DFT results

formula; case; method; remark; result
Ru(0001) (clean surface); Cl atom (bonded to Si) of intact adsorbed SiCl2, at a coverage of 0.99/nm²; RPBE ΔSCF on r2SCAN+rVV10 geometries; "its lab check passed, but had no case like this; at best metastable, as a reacted form is lower"; Cl 2p3/2 core-level binding energy relative to EF (calibrated against one experimental peak) 198.77 eV
dried non-crystalline SiO₂ with strained, surface-exposed Si and free OH at an areal density of 1.4 nm⁻²; "Cl atom (in C3H7Cl2Si; bonded to Si; accepting an H bond from O; one of 2 alike) of reacted Si(nPr)Cl3 (split into C3H7Cl2Si (on O) and Cl (on Si)), at a coverage of 0.69/nm²"; r2SCAN ΔSCF on r2SCAN+rVV10 geometries; "its lab check passed, but had no case like this; one small patch, and a learned potential made the glass; the surface is metastable, as it has a lower form; other products may be lower"; Cl 2p3/2 XPS peak position on a binding-energy scale zeroed at the adsorbate-free surface's vacuum level and calibrated with one measured line 205.74 eV
hydroxylated α-Al2O3(0001), with 15.3 bridging OH per nm²; "Cl atom (bonded to Mo; accepting an H bond from O) of intact adsorbed MoOCl4, coverage 0.73 per nm²"; PBEsol ΔSCF on r2SCAN+rVV10 geometries; "its lab check passed, but had no case like this; a bond of the surface opens; less sure, as electrons probably drifted into a level that the hole pulls down"; Cl 2p3/2 XPS peak position on a binding-energy scale zeroed at the adsorbate-free surface's vacuum level and calibrated with one measured line 202.31 eV
amorphous HfO₂ with 6.7 OH groups/nm²; "Cl atom (bonded to Ta; accepting an H bond from O; one of 3 alike) of intact adsorbed TaCl5, at a coverage of 0.84/nm²"; r2SCAN ΔSCF on r2SCAN+rVV10 geometries; "its lab check passed, but had no case like this; one small patch, and a learned potential made the glass; a bond of the surface opens"; Cl 2p3/2 XPS peak position on a binding-energy scale zeroed at the adsorbate-free surface's vacuum level and calibrated with one measured line 202.99 eV
Mo(110) (clean surface); Cl atom (bonded to 3 Mo of the surface) of the adsorbed product of the step SiCl4 → SiCl3* + Cl*, at a coverage of 0.89/nm²; RPBE ΔSCF on r2SCAN+rVV10 geometries; "its lab check passed, but had no case like this; the product may have lower forms"; Cl 2p3/2 core-level binding energy relative to EF (calibrated against one experimental peak) 199.41 eV
clean (010)-oriented NiSi surface (Pnma convention, b shorter than a and c); Cl atom (bonded to Si, and to Ni of the surface) of intact adsorbed SiMe3Cl, at a coverage of 0.89/nm²; PBEsol ΔSCF on r2SCAN+rVV10 geometries; "its lab check passed, but had no case like this; the thin slab distorts; the surface is metastable, as it has a lower form; at best metastable, as a reacted form is lower"; Cl 2p3/2 core-level binding energy relative to EF (calibrated against one experimental peak) 199.89 eV
H-covered Si(100)-p(2×1) with all dimers doubly occupied (one H per dimer Si); "Cl atom (bonded to Ta; Cl-Ta 2.25 Å) of intact adsorbed TaCl5, at a coverage of 0.85/nm²"; HSE06 ΔSCF on r2SCAN+rVV10 geometries; its lab check passed, but had no case like this; Cl 2p3/2 XPS peak position on a binding-energy scale zeroed at the adsorbate-free surface's vacuum level and calibrated with one measured line 204.62 eV
bare Ir(111); Cl atom (bonded to Ga) of intact adsorbed GaCl3, coverage 0.98 per nm²; PBEsol ΔSCF on r2SCAN+rVV10 geometries; "its lab check passed, but had no case like this; at best metastable, as a reacted form is lower; a charge-transfer final state, so the main line may lie higher"; Cl 2p3/2 core-level binding energy relative to EF (calibrated against one experimental peak) 198.00 eV